Computed values

zinc blende indium arsenide, point defect Ca(In), q = -1, defect density 1×10²⁰ cm⁻³, without phonon-carrier scattering by HSE06 (partly with r2SCAN force constants) + T-matrix and Boltzmann transport (remark: the same calculation in r2SCAN missed its lab check on dopants that give free carriers; the defect's scattering is probably a little low) -> phonon thermal conductivity at 300 K with defect-induced force-constant changes but no mass difference 13.0 W/m-K
isolated neutral Na–In diatomic system, lowest electronic state found, unrestricted calculation by scalar-relativistic r2SCAN -> S² expectation value at an internuclear distance of 1.1 Å 2.03, S² expectation value at an internuclear distance of 1.2 Å 2.02, S² expectation value at an internuclear distance of 1.3 Å 2.02, S² expectation value at an internuclear distance of 1.4 Å 2.02, S² expectation value at an internuclear distance of 1.5 Å 2.01, S² expectation value at an internuclear distance of 1.6 Å 2.01
amorphous In2O3, In atom (bonded to 5 O at 2.05 to 2.18 Å), defect-free, quenched sample 3 by HSE06 on r2SCAN geometries (remark: such values missed their lab check, which had only other elements; a learned potential made the glass; the sign means little, as η is near 1) -> C_Q(¹¹⁵In) 127 MHz
oxidative addition Rh(CH2CHCH2)(CO)2(g) + H2O(g) → RhH(CH2CHCH2)(OH)(CO)2(g) by transition-state theory with Eckart tunneling on PW6B95-D3(BJ)//ωB97X-D3(BJ) (remark: the same calculation in ωB97M-V missed its lab check on rates; may be far slower at low pressure) -> log10 of the bimolecular rate constant in cm³/(molecule·s) at 100 °C (high-pressure limit) -39.2, log10 of the bimolecular rate constant in cm³/(molecule·s) at 200 °C (high-pressure limit) -33.7, log10 of the bimolecular rate constant in cm³/(molecule·s) at 300 °C (high-pressure limit) -30.2, log10 of the bimolecular rate constant in cm³/(molecule·s) at 400 °C (high-pressure limit) -27.6
Sr3Ti2O7 (Ruddlesden-Popper), (001) film at +2% biaxial strain, space group Fmm2, the ideal Ruddlesden-Popper cell's axes a ≤ b, single domain at 0 K and fixed strain by r2SCAN+rVV10 with PBEsol's Born charges and ε∞ (remark: this method missed its lab check; functionals give different space groups; the cell is polar, so this may be a frozen ferroelectric's response) -> secant permittivity along the film normal between ±1 MV/cm 23.6, induced polarization along the film normal at E = 1 MV/cm 2.00 μC cm⁻², stored energy density U (E = 1 MV/cm, out of plane) 1.00 J/cm³
Bi_4/H:Si(100)-(2×1), each dimer atom singly H-capped, unreacted with the surface by rev-vdW-DF2 (remark: the same calculation in r2SCAN+rVV10 missed its lab check; the flat form isn't level) -> energy of the heaped or upright form less the flat-lying form -1.74 eV
W_Cu substitutional defect at the (101) symmetric [010]-tilt grain boundary in θ-CuAl2, A = 0.92 nm² per solute by r2SCAN meta-GGA (remark: not checked against measurements; a lower structure of the clean boundary exists) -> E_seg at the most stable segregation site, relative to a substitutional site in bulk CuAl2 (negative if bound) -0.13 eV
Cu2O(100) with 5.6 bridging OH per 100 Å² (model for the native oxide on copper), reaction AcOH → OAc* + H* (by O-H scission; AcOH = acetic acid), supercell area of 1.43 nm² by rev-vdW-DF2//r2SCAN+rVV10 (remark: not checked against measurements) -> reaction energy with the products still adsorbed, referenced to the separated reactants -0.37 eV
Ru(0001) with a quarter monolayer of atomic oxygen adsorbed at hcp hollows in a (2×2) arrangement, Ru atom (in C9H9O3Ru; bonded to 7 C) of the adsorbed product of the step Ru(dmbd)(CO)3 → C9H9O3Ru* + H* (Ru(dmbd)(CO)3 dissociates at a C-H bond of one of the diene's methyls; dmbd = 2,3-dimethylbutadiene), coverage 0.99 × 10¹⁴ cm⁻² by PBEsol ΔSCF on r2SCAN+rVV10 geometries (remark: its lab check passed, but had no case like this; the product may have lower forms; less sure for a transition metal in a compound) -> Ru 3d5/2 core-level binding energy relative to E_F (calibrated against one experimental peak) 280.78 eV, Ru 3d5/2 core-level shift with respect to the substrate line 0.79 eV
rutile magnesium fluoride, point defect S(F) by r2SCAN with HSE06 band edges (remark: an unsure finite-size correction; the carriers may be the host's own; a charge may not be stable; the host's gap may be too narrow; this method missed its lab check) -> charge-state transition level (4+/3+) referenced to the VBM 0.78 eV, charge-state transition level (4+/3+) under the CBM 8.69 eV
zinc blende gallium antimonide (space group No. 216), point defect B(i) by r2SCAN+rVV10 -> B–Ga nearest-neighbour bond length for charge -1 2.01 Å
decomposition of Si3H8* to SiH3SiHSiH3* + H* over silicon-terminated tetragonal MoSi2(112) with preadsorbed oxygen (12.1 atoms/nm²), A = 1.24 nm² by RPBE//rev-vdW-DF2 (remark: not checked against measurements; the surface itself rearranges; the layer has a lower arrangement that the search missed; may include a further rebuilding of the surface) -> surface reaction energy ΔE, each adsorbate in its own cell -0.08 eV
the reaction cyclo[C(CH2CH3)(SiH2)CHCHCHCH]* → (EtCp)* + SiH2* on Ni/Si-terminated NiSi(010) (axes b < a < c) by rev-vdW-DF2 (remark: this method missed its lab check) -> intrinsic activation energy of the surface step, from the adsorbed reactant 0.77 eV
orthorhombic Al3Ni (space group No. 62), point defect N(i) by r2SCAN meta-GGA -> Ω_rel (supercell size: 192 sites) 7.7 Å³, shortest defect–Al distance 1.85 Å, QTAIM charge of the N defect atom -2.44 e
gas-phase dissociative ionization e⁻ + EtCOOH → CH3CH2CO + OH⁺ + 2 e⁻, parent molecule: propionic acid by B2GP-PLYP-D3(BJ)//ωB97X-D3(BJ) (remark: this method's mean absolute error is over its lab check's limit) -> thermochemical onset at 0 K 17.50 eV
amorphous SiO2 surface with an OH density of 4.1 nm⁻², reaction O-H* + RuO4 → O-RuO3(OH)* at a full inhibitor layer of 1,2,4-triazole (bound by triazole + OH* → C2H2N3* + H2O; 3.4 per nm²), less one molecule per cell,, at a gas pressure of 10 Pa, in a 1.45 nm² simulation cell by transition-state theory on optB88-vdW//r2SCAN+rVV10 (remark: not checked against measurements; one patch of a glass that a learned potential made; the slab has a lower form; with estimated vibrations) -> lg(k/s⁻¹) for the reaction starting from the adsorbed state, 250 °C 0.0